- BO(a) → B(a) + O(a) dissociation step on the Al-terminated Al3Ti(110) facet: RPBE//rev-vdW-DF2 (remark: not checked against measurements; the surface itself rearranges) ΔE of reaction with adsorbates at infinite separation 0.58 eV
- loss of one H atom from adsorbed CH2NCH to the Al/Co-terminated CoAl(110) surface, leaving CHNCH* and H*: optB88-vdW//rev-vdW-DF2 (remark: not checked against measurements) ΔE of reaction with adsorbates at infinite separation 0.09 eV
- the reaction CH3C(CH2)(O)C(CH)CH2* + O* → CH3C(CH)(O)C(CH)CH2* + OH* on Ru(10-11): optB88-vdW//rev-vdW-DF2 (remark: not checked against measurements) ΔE of reaction with adsorbates at infinite separation 0.66 eV
- Si(001)-(2×1):H surface with SB steps of the nonrebonded type, bare only at the reaction site, reaction AsH2* + H* → AsH* + H2(g) (elimination from an adsorbed fragment; the group's H leaves with the other site's H, and its As atom bonds to that site) at two neighbouring atoms of a step's edge (Si-AsH2 and Si-H), surface cell area 4.73 nm²: rev-vdW-DF2//r2SCAN+rVV10 (remark: not checked against measurements) overall reaction energy, products separated 0.78 eV, reaction energy to the adsorbed products, before desorption 0.71 eV, ΔE_des of the gaseous product 0.07 eV
- reaction MoO2(acac)2* + O* → MoO2(CH3C(O)CHC(CH2)O)(acac)* + OH* on Mo(111), acac: acetylacetonate: optB88-vdW//rev-vdW-DF2 (remark: this method puts whole depositions too far uphill) ΔE of reaction with adsorbates at infinite separation -0.59 eV
- W(110) surface reaction Cp + O → cyclo[CCHCHCHCH] + OH (all species adsorbed): optB88-vdW//rev-vdW-DF2 (remark: not checked against measurements) ΔE of reaction with adsorbates at infinite separation 1.02 eV
- amorphous SiO2 with 4.1 OH per nm², reaction WF6 → WF5* + F* at a full inhibitor layer of (dimethylamino)trimethylsilane (bound by SiMe3(NMe2) + H* → SiC3H9* + C2H7N; 2.8 per nm²), less one molecule per cell,, 1.45 nm² cell: optB88-vdW//r2SCAN+rVV10 (remark: not checked against measurements; one patch of a glass that a learned potential made; the slab has a lower form) adsorbed-product state energy with respect to the isolated reactants -0.67 eV
- amorphous Si3N4 with 4.3×10¹⁴ cm⁻² NH2 and 4.3×10¹⁴ cm⁻² NH, reaction N-H* + Ru(cymene)(chd) → N-Ru(cymene)(chd·H)* (Ru(cymene)(chd) = (1,3-cyclohexadiene)(p-cymene)ruthenium) at a full inhibitor layer of acetic acid (bound by AcOH + NH2* → C2H3O2* + NH3; 4.3 per nm²), less one molecule per cell,, 1.16 nm² surface unit cell: ωB97M-V//r2SCAN+rVV10 (remark: not checked against measurements; a spectator ligand has slipped on or left its metal; its edge-sharing tetrahedra may be unusually reactive; one patch of a glass that a learned potential made; the slab has a lower form) adsorbed-product state energy with respect to the isolated reactants 0.17 eV